DFT results

Task: estimate the r2SCAN+U result for beta-CrPO4 [Cmcm].
Answer: thermal-conductivity-weighted median phonon mean free path Λ50 at 300 K (Boltzmann transport, r2SCAN with Hubbard U) 74.4 nm, four-phonon scattering fraction for heat-carrying modes at 300 K from the Boltzmann transport equation with r2SCAN+U 2.9 % and fraction of bulk lattice thermal conductivity retained at a grain size of 50 nm (300 K, r2SCAN+U) 41.3 %